formula; symmetry; system; theory; remark; weakest principal silicon-29 hyperfine coupling [MHz]; intermediate-magnitude principal value of the ²⁹Si hyperfine tensor [MHz]; ²⁹Si A-tensor eigenvalue of greatest magnitude [MHz]
diamond cubic Si; #227; pair made of a substitutional Sn dopant and a vacancy, charge 0, spin 1, about D3d symmetry, nucleus: Si with 4 Si at 2.35 to 2.36 Å, 3.89 Å from the atom with the most spin, mean of 12 alike; hybrid DFT (HSE06); "the ground state is unsure; the isotropic part lacks core polarization"; -2.68; -2.76; -6.93